Simulation summary

We ran PBEsol+DMFT on a neutral Cr vacancy defect in Ti2CrN3 in P-3m1, #164 (48 atoms per supercell) and found that its maximum dynamically screened moment of a d shell in the paramagnetic state is 2.323 μB and its maximum short-time (τ = 0) d-shell moment is 2.703 μB.

We ran HSE06 hybrid DFT on substitutional In on the Tb site in Ba2TbSbO6 in Fm-3m, #225 (on 1 of 4 sublattice sites) (remark: doubtful) and found that its calculated maximum gap around the Fermi energy is 3.199 eV.

When Pd4S in P-421c, #114 is calculated with r2SCAN meta-GGA, the a-axis length is 5.150 angstrom, the cell parameter along the c axis is 5.616 angstrom, the crystal density is 10.21 g/cm^3, the mean nearest-neighbour distance is 2.345 angstrom and the average nearest-neighbor distance around S (CN = 8) is 2.415 angstrom. In experiments on it, a = 5.115, c = 5.59 Å (tetragonal, Pd4Se type) and the density is 10.27 g/cm³ (single crystal, 298 K).

We ran BEEF-vdW on PdAl3(100) in Pnma, #62 (16.8 Å thin film) and found that its vacuum work function is 4.32 eV.